Simulation summary

Formula  Symmetry  Case  Theory  Result  experiment
Fe2CoPd3Ni2  R3m  -  PBEsol  density of states within about 0.4 eV of the Fermi level 1.089 states/eV per atom; spin polarisation near the Fermi level -51.54 %; largest spin moment on one atom 2.826 μB  -
SiO2  Ama2  H substituting for O (site 1 of 3), 1 in 32  r2SCAN  calculated widest gap near the Fermi level 3.772 eV; calculated gap between filled and empty levels 1.731 eV  undoped SiO2 (amorphous, fused silica): band gap = 8.9 eV
Al2S2Se  C2/m  -  rev-vdW-DF2  volume 21.2 Å³ per atom  -
Nb8Cu3NiAl12  R-3m  -  PET-OMat-S (machine-learned potential)  formation energy -0.42 eV per atom  -